Simulation summary

Compound; Space group; System; Functional; Remark; Result
monoclinic ZrO2; -; Y–Ti complex (Y(Zr)–Ti(Zr)), charge 0, spin 1/2, about C1 symmetry, nucleus: O with 1 Ti at 1.86 Å, 1 Zr at 2.14 Å and 1 Y at 2.47 Å, 2.33 Å from the atom with the most spin; r2SCAN on HSE06 geometries; a lower, rearranged state exists; "¹⁷O quadrupole coupling constant -3.27 MHz; Voronoi spin population of the atom 0.220 electrons"
monoclinic HfO2; P21/c; Sr on Hf's site next to Ta on Hf's site, charge -2, spin 1/2, about C1 symmetry, nucleus: O with 1 Ta at 2.04 Å and 2 Hf at 2.06 to 2.12 Å, 2.04 Å from the atom with the most spin; PBEsol on HSE06 geometries; the sign means little, as η is near 1; ¹⁷O quadrupole coupling constant 1.53 MHz
zircon-type HfSiO4; -; substitutional Y impurity at the Hf site (Y(Hf)), charge 0, spin 1/2, about C1 symmetry, nucleus: O with 1 Si at 1.60 Å, 1 Hf at 2.14 Å and 1 Y at 2.36 Å, 2.45 Å from the atom with the most spin; r2SCAN on HSE06 geometries; the defect's images may have set the spin's place; "¹⁷O quadrupole coupling constant 3.52 MHz; Voronoi spin population of the atom 0.085 electrons"
β-Ga2O3; C2/m; S–N complex (S(O)–N(O)), charge 0, spin 1/2, on the O site with 3 Ga at a mean 1.91 Å and the O site with 3 Ga at a mean 1.87 Å, about C1 symmetry, nucleus: O with 3 Ga at 1.84 to 1.94 Å, 3.03 Å from the atom with the most spin; r2SCAN on HSE06 geometries; this charge is never the stable one; "¹⁷O quadrupole coupling constant 6.24 MHz; Voronoi spin population of the atom 0.019 electrons"